Nd2O2Se (P-3m1) | r²SCAN (remark: without LO-TO splitting) | highest zone-center phonon frequency: 425 cm⁻¹
Ga2CrSbO8 (Cmmm) | r2SCAN+U (remark: without LO-TO splitting) | highest zone-center phonon frequency: 815 cm⁻¹
YAP (AlYO₃) | r²SCAN (remark: without LO-TO splitting) | highest zone-center phonon frequency: 737 cm⁻¹
SrCuSi4O10 (P4/ncc) | r²SCAN (remark: without LO-TO splitting) | highest zone-center phonon frequency: 1291 cm⁻¹
Tl₂SrSe₂O₈ (R-3m, #166) | r²SCAN (remark: has imaginary modes; without LO-TO splitting) | highest zone-center phonon frequency: 871 cm⁻¹
SrCoF5 (C2/c) | r2SCAN+U (remark: without LO-TO splitting) | highest zone-center phonon frequency: 597 cm⁻¹
Cd5TeSe4 (P3m1) | r2SCAN+rVV10 (remark: without LO-TO splitting) | highest zone-center phonon frequency: 201 cm⁻¹
CuInTe2 (Pmn21) | r2SCAN+rVV10 (remark: without LO-TO splitting) | highest zone-center phonon frequency: 190 cm⁻¹
CuAlCr4S8 (F-43m) | r²SCAN (remark: without LO-TO splitting) | highest zone-center phonon frequency: 428 cm⁻¹
In₅KS₈ (C2/m, #12) | r²SCAN (remark: has imaginary modes; without LO-TO splitting) | highest zone-center phonon frequency: 359 cm⁻¹
V3GaC (Cmcm) | r²SCAN (remark: without LO-TO splitting) | highest zone-center phonon frequency: 699 cm⁻¹
chalcopyrite InLiSe₂ | r2SCAN+rVV10 (remark: without LO-TO splitting) | highest zone-center phonon frequency: 359 cm⁻¹
NbBiSr₂O₆ (Pn-3, #201) | r²SCAN (remark: has imaginary modes; without LO-TO splitting) | highest zone-center phonon frequency: 754 cm⁻¹
Cr₂Ga₂Bi₂O₉ (Pbam, #55) | r2SCAN+U (remark: has imaginary modes; without LO-TO splitting) | highest zone-center phonon frequency: 864 cm⁻¹
Cr₂Cu₂O₇ (C2/c, #15) | r2SCAN+U (remark: has imaginary modes; without LO-TO splitting) | highest zone-center phonon frequency: 902 cm⁻¹
ordered Mg₀.₂₅Hg₀.₂₅Zn₀.₅Se (I-42m, #121) | r2SCAN+rVV10 (remark: without LO-TO splitting) | highest zone-center phonon frequency: 314 cm⁻¹
ErKP₂S₇ (P2₁/c, #14) | r²SCAN (remark: without LO-TO splitting) | highest zone-center phonon frequency: 630 cm⁻¹
Ir₄Sr₁₁O₂₄ (I4₁/a, #88) | r²SCAN (remark: without LO-TO splitting) | highest zone-center phonon frequency: 740 cm⁻¹
C₂₄H₂₀BNa (I-42m, #121) | r2SCAN+rVV10 (remark: has imaginary modes; without LO-TO splitting) | highest zone-center phonon frequency: 3196 cm⁻¹
AmOCl (P4/nmm) | PBEsol+U (remark: without LO-TO splitting) | highest zone-center phonon frequency: 486 cm⁻¹
AgTeF₅ (Pnma, #62) | r2SCAN+rVV10 (remark: has imaginary modes; without LO-TO splitting) | highest zone-center phonon frequency: 606 cm⁻¹
Mg₃V₄P₆O₂₄ (P-1, #2) | r2SCAN+U (remark: without LO-TO splitting) | highest zone-center phonon frequency: 1233 cm⁻¹
Ga₂Co₃Y (P6/mmm, #191) | r²SCAN (remark: without LO-TO splitting) | highest zone-center phonon frequency: 290 cm⁻¹
VNaRb₂F₆ (R-3m, #166) | r2SCAN+U (remark: without LO-TO splitting) | highest zone-center phonon frequency: 531 cm⁻¹
Mo₂MnMgN₄ (P2/c, #13) | r²SCAN (remark: without LO-TO splitting) | highest zone-center phonon frequency: 759 cm⁻¹
half-Heusler PtLuSb | r²SCAN (remark: without LO-TO splitting) | highest zone-center phonon frequency: 147 cm⁻¹
cryolite-type CrNa₃F₆ | r2SCAN+U (remark: without LO-TO splitting) | highest zone-center phonon frequency: 560 cm⁻¹
Mg2Sc3CrS8 (R-3m) | r²SCAN (remark: without LO-TO splitting) | highest zone-center phonon frequency: 380 cm⁻¹
YBiIrO6 (P-31c) | r²SCAN (remark: has imaginary modes; without LO-TO splitting) | highest zone-center phonon frequency: 659 cm⁻¹
Ba₂C₄O₄N₄ (P-1, #2) | r²SCAN (remark: without LO-TO splitting) | highest zone-center phonon frequency: 2242 cm⁻¹
Mo₂Gd₅O₁₂ (P1, #1) | r2SCAN+U (remark: without LO-TO splitting) | highest zone-center phonon frequency: 766 cm⁻¹
CaZrSiO5 (C2/c) | r²SCAN (remark: has imaginary modes; without LO-TO splitting) | highest zone-center phonon frequency: 972 cm⁻¹